## Mo/Mo via interface, bcc (110) on both sides, with 7.1 O atoms/nm² at the interface, layers listed bottom to top, close-packed directions aligned
r2SCAN meta-GGA results
remark: an idealized interface; a lower structure may exist
mean Bader net charge q of the O atoms in the interfacial layer: -1.21 e
minimum O-Mo distance: 1.99 angstrom